{"formula": "C₂₂H₄₀N₁₀O₈", "sg": "#2", "xc": "HSE", "calculated least direct gap [eV]": 4.91, "calculated band gap with spin-orbit coupling [eV]": 4.91}
{"formula": "MgZrAu", "sg": "#194", "xc": "r²SCAN", "reflectance (450 nm) [%]": 52, "reflectance (550 nm) [%]": 51, "reflectance (633 nm) [%]": 52, "reflectance (650 nm) [%]": 52}
{"formula": "BaRh₂F₁₂", "sg": "#2", "xc": "r2SCAN+rVV10", "elastic constant (C11) [GPa]": 60.7, "elastic constant (C12) [GPa]": 17.5, "elastic constant (C13) [GPa]": 18.2, "elastic constant (C22) [GPa]": 50.0, "elastic constant (C23) [GPa]": 16.9, "elastic constant (C33) [GPa]": 46.9}
{"formula": "Tl₃Ca₂PaS₆", "sg": "#12", "xc": "HSE", "calculated least direct gap [eV]": 2.55, "calculated band gap with spin-orbit coupling [eV]": 2.43, "calculated least direct gap with spin-orbit coupling [eV]": 2.46}
{"formula": "silica", "sg": "#46", "xc": "r2SCAN shifted to the HSE06 gap", "onset of direct absorption at 1 per μm [eV]": 9.12, "calculated onset above band gap [eV]": 1.67, "onset of direct absorption at 10 per μm [eV]": 9.53, "direct absorption at 589 nm [per μm]": 0.00, "efficiency of an ideal solar cell 0.5 μm thick by direct absorption [%]": 0.0}
{"formula": "Ca5Al2", "sg": "Ibam", "xc": "r²SCAN", "permittivity at 633 nm (ε1)": -6.6, "permittivity at 633 nm (ε2)": 14}
{"formula": "orthorhombic lithium indium diselenide", "xc": "r2SCAN+rVV10", "mean Bader basin volume (Li) [Å³]": 3.8, "mean Bader basin volume (In) [Å³]": 20.8, "mean Bader basin volume (Se) [Å³]": 39.5}
{"formula": "SrNiPdGa", "sg": "#160", "xc": "r²SCAN", "states at the Fermi level per eV per atom of its element (Sr 4d)": 0.33, "states at the Fermi level per eV per atom of its element (Ni 3d)": 0.57, "states at the Fermi level per eV per atom of its element (Pd 4d)": 0.22, "states at the Fermi level per eV per atom of its element (Ga 4s)": 0.042, "states at the Fermi level per eV per atom of its element (Ga 4p)": 0.52}
{"formula": "Fe2MnGe", "sg": "Fm-3m", "xc": "r²SCAN", "formation energy [eV/atom]": 0.01}
{"formula": "ZrTi₂AuN", "sg": "#123", "xc": "r²SCAN", "sizes of spin moments (with spin-orbit coupling, Ti) [μB]": 0.40}
{"formula": "Ca₉Bi₃N₂", "sg": "#164", "xc": "r2SCAN+rVV10", "states at Fermi level with spin-orbit coupling [per eV per atom]": 0.23}
{"formula": "RbFeOsP₂", "sg": "#119", "xc": "r²SCAN", "net magnetic moment [μB/atom]": 0.00}